Compound  Case  Method  Remark  Excess stress per face along the cell's 5.04 Å edge (positive if tensile) [N/m]  Excess stress per face perpendicular to the cell's 5.04 Å edge (positive if tensile) [N/m]  Magnitude of the shear excess stress per face along the cell's 5.04 Å edge [N/m]
unsupported (001) nanosheet comprising 6 cationic layers of orthorhombic Pca21-Hf<sub>0.5</sub>Zr<sub>0.5</sub>O<sub>2</sub>  polar axis along c, alternating Hf/Zr layers, 1 F⁻ added to the positive face and 1 F substituted for O on the negative face per 1×2 cell (53 Å²)  r2SCAN+rVV10  not checked against measurements; includes the effect of the field from its faces' net charge  0.09  1.88  0.33